Computed values

## In2GaP3 [P-4m2], neutral Ga-site vacancy, simulation box of 24 atoms
vdW-DF-C09 results
remark: doubtful
net spin magnetic moment per cell: 0.281 μ_B
largest on-site spin moment: 0.100 μ_B

## CaZnSbH(11-20) slab [R3m], 6.4 Å thin film
r2SCAN meta-GGA results
CBM depth below vacuum: 3.27 eV

## SrAu2Al2(100) slab [I4/mmm], 8.6 Å thin film
v2-sregTM results
computed energy band gap: 0.00 eV

## LiFeSn2O6 [C2/c], Ru atom occupying a Fe lattice site, 1 in every 4 substituted
r2SCAN meta-GGA results
remark: not the ground state
net spin magnetic moment per cell: 16 μ_B
largest on-site spin moment: 4.031 μ_B

## GdPd2Ga2Si [Cmmm]
r2SCAN meta-GGA results
K0: 130 GPa

## ordered Ga0.125Al0.875P [P3m1], neutral Al on the Ga site, simulation box of 64 atoms
HSE06 hybrid DFT results
computed largest spacing between adjacent energy levels near the Fermi level: 2.491 eV
computed energy gap between occupied and unoccupied states: 2.491 eV

## Li2TeF6 [P-31m]
DFT-LDA results
remark: doubtful
average electron effective mass: 1.38 mₑ

## Cr2TiO4 [Fddd], neutral Cr on the Ti site, simulation box of 28 atoms
r2SCAN meta-GGA results
net spin magnetic moment per cell: 2 μ_B
largest on-site spin moment: 3.088 μ_B